With r2SCAN, we obtain for Zr5O in P-3 a mass per unit volume of 6.57 g cm⁻³, a cohesive energy (E_coh) of 6.19 eV/atom and a density of states at the Fermi energy of 0.841 per eV per atom.
With r2SCAN+rVV10, we obtain for EuGaHF₄ in P4/nmm a mass per unit volume of 4.84 g cm⁻³, a signed distance to the hull of all other phases (positive above) of 85 meV atom⁻¹ and a cohesive energy (E_coh) of 4.44 eV/atom.